Simulation summary

With PBEsol on rescaled r²SCAN geometries (VASP), we obtain for Mn_In at the (111) CTB in InP (F-43m) (rotation twin, q = -1, ΔE = E(defect at twin) − E(defect in bulk on the polar fault's lower-energy side)) (remark: not checked against measurements; a relaxation didn't converge; uncertain by about 0.005 eV from the potential step across the fault) a site energy (1.3 Å from the fault's middle towards the anion face, in hexagonal stacking) of 0.007 eV, a site energy (2.1 Å from the fault's middle towards the cation face, in cubic stacking) of 0.024 eV and a site energy (4.7 Å from the fault's middle towards the anion face, in cubic stacking) of -0.001 eV.